DFT results

1. Hg₂Zn₂S₃Te (11-20) (P3m1), 6.1 Å film: HSE06 ionization potential (IP) 5.96 eV
2. Li₂PdI₆, K-on-Li substitution (KLi) in a sheet, 1 in 8: r2SCAN+rVV10 ionization potential (IP) 6.50 eV
3. UO₂F₂ (R-3m), freestanding sheet, 1 layer: r2SCAN+rVV10+SOC ionization potential (IP) 9.08 eV
4. Mg₂Pb₂Se₃Te (010) (P1), 4.2 Å film: MS1 ionization potential (IP) 5.26 eV